Simulation summary

According to SCAN, In3Ga3As2Sb4 (Cm) (remark: doubtful: it includes the strain energy of another functional's geometry) has a ΔHf of -0.19 eV/atom. At the DFT (PBE) level, MoCr7N8 (Cm) (+0.75% biaxial strain parallel to (001)) (remark: doubtful) shows a d_max from Mo to its first coordination shell of 2.150 Å and a strain along the (001) plane normal of -0.483 %. At the CHGNet 0.3.0 (machine-learned potential) level, FeB2 (P6/mmm) (uniaxial [0001] strain of +1.2%) shows a total energy per atom referenced to zero strain of 0.577 meV/atom and a uniaxial stress (+ tensile, − compressive) of 1.044 GPa. According to SevenNet-0+D3(BJ) (machine-learned potential), Mg2SnSiO6 (R3) has a volume of 10.1 Å3/atom.